Simulation summary

LiMgPdIn in F-43m, no. 216 by DFT (r2SCAN) => density 6.14 g/cm³, energy above competing phases 156 meV/atom, cohesive energy 2.86 eV/atom, states at Fermi level 0.30 per eV per atom
CsYSCl2 in P4/mmm, no. 123 by r2SCAN+rVV10 => density 3.58 g/cm³, energy above competing phases 110 meV/atom, cohesive energy 4.57 eV/atom
CuCrF6 in R-3, no. 148 by r2SCAN+U => density 4.31 g/cm³, energy above competing phases -18 meV/atom
Ag3Pt2(CN)7 in P1, no. 1, no spin by DFT (r2SCAN) => density 3.33 g/cm³, cohesive energy 5.29 eV/atom
Ba2PdH4 in I4/mmm by DFT (r2SCAN) => density 5.52 g/cm³, energy above competing phases 105 meV/atom, cohesive energy 3.03 eV/atom, states at Fermi level 0.26 per eV per atom
NaPa3O8 in C2/m by optB86b-vdW => density 8.89 g/cm³
Ra3Pd2Ag3Tl in P-62m, no. 189 by DFT (r2SCAN) => density 8.95 g/cm³, cohesive energy 2.84 eV/atom, states at Fermi level 0.271 per eV per atom
Cu4TiTe4 in P-43m, no. 215 by r2SCAN+rVV10 => density 6.40 g/cm³, energy above competing phases 30 meV/atom, cohesive energy 3.81 eV/atom
NaLaGeI6 in P312, no. 149 by r2SCAN+rVV10 => density 4.59 g/cm³, energy above competing phases 29 meV/atom, cohesive energy 3.18 eV/atom
GeNbS4 in P-3m1, no. 164 by DFT (r2SCAN) => density 3.97 g/cm³, energy above competing phases 94 meV/atom, cohesive energy 4.40 eV/atom, states at Fermi level 0.38 per eV per atom
K4PdH4Te in P4/mmm, no. 123 by DFT (r2SCAN) => density 2.45 g/cm³, energy above competing phases 5 meV/atom, cohesive energy 2.52 eV/atom
GaSbO4 in P21/c by r2SCAN+rVV10 => density 6.59 g/cm³, energy above competing phases -102 meV/atom, cohesive energy 4.74 eV/atom [observed: GaSbO4 (tetragonal, P42/mnm): density 6.57 g/cm³ (powder, from lattice parameters, X-ray density)]